{"compound": "monoclinic NpSi2 (neptunium disilicide)", "space_group": "C2/c", "system": "+4.5% equibiaxial strain in (001), other strain components zero", "method": "DFT-HSE06", "net magnetic moment [μB per atom]": 0.00}